DFT results

r²SCAN predicts that cleavage on the (101) plane of MgF2 [P42/mnm] (rutile-type structure) (remark: this method missed its lab check; leaves out plastic flow and lattice trapping) has an ideally brittle (Griffith) mode I toughness, minimised over crack front orientation of 0.54 MPa m^0.5 and a Griffith fracture toughness K_Ic (max. over crack front orientations) of 0.55 MPa m^0.5.
B3LYP-D4/C-PCM gives the reaction of Si(OH)F₂-F with aqueous H₃O⁺ that breaks the Si-F bond by acid hydrolysis (3 extra explicit H2O, [etchant] = 1 M, associative pathway) (remark: this method missed its lab check; probably too high, as the hydronium must stay beside the bond) an increase in Gibbs energy at 25 °C across the pair of points setting the barrier in ωB97M-V of 66.1 kJ mol⁻¹.
r²SCAN predicts that an In atom (bonded to 6 O at 2.09 to 2.36 Å) in non-crystalline In–Ga–Zn oxide with [In]:[Ga]:[Zn] = 2:3:1 (quenched sample no. 2, free of defects) (remark: such values missed their lab check, which had only other elements; a learned potential made the glass) has a ¹¹⁵In nuclear quadrupole coupling constant (C_Q) of 127 MHz and an electric-field-gradient (EFG) asymmetry η of 0.80.
transition-state theory on r2SCAN+rVV10 predicts that the reaction Hf(NMe2)4 → Hf(NMe2)3* + NMe2* (Hf(NMe2)4 = tetrakis(dimethylamido)hafnium) at a full inhibitor layer of C6H6 (bound by C6H6 → C6H5* + ½ H2; 2.7 per nm²) on bare tungsten(110) (10 Pa gas pressure, 1.48 nm² cell) (remark: not checked against measurements; from a constrained structure, not a true saddle; the inhibitors move aside, over an unknown barrier; with estimated vibrations) has a log10 of the prefactor of the reaction from the adsorbed state in s⁻¹ at 250 °C of 8.2 and a log10 of the rate constant from the adsorbed state in s⁻¹ at 250 °C of -20.0.
LDA predicts that HfO₂:Zr in the polar orthorhombic phase at 75% cation substitution, the dopants filling adjacent (100) cation planes in turn (mechanically free Zr₂₄Hf₈O₆₄ cell, single-domain switching, spacer layers turning polar and polar layers nonpolar) (remark: not checked against measurements) has a ΔE between final and initial polarization states, E_final − E_initial, with dopants kept on their original sites of 0.1 meV per formula unit and a Ps = ΔP/2 along the c axis of 56.6 μC cm⁻².
RPBE//rev-vdW-DF2 gives the reaction CH2NH2* → CH2* + NH2* on Si-terminated PtSi(011) (axes b < a < c) an ETS − EIS, with the adsorbed reactant as initial state of 0.74 eV.
rev-vdW-DF2 gives the CH₃NHCH₂CH adsorbate on Ni(111) a q_ads (Bader) of -0.27 e, a work function change upon adsorption at one adsorbate per 0.85 nm² of -1.32 eV and an upper end of the adsorbate's harmonic vibrational spectrum of 3282 cm-1.
CCSD(T)//ωB97X-D3(BJ) gives the gas-phase dissociative ionization e⁻ + Mo(NtBu) → Mo⁺ + NtBu + 2 e⁻ (remark: not checked against measurements; a large triples correction; a ground state's spin is unsure; spin-contaminated) a 0 K thermochemical limit for the reaction of 10.84 eV.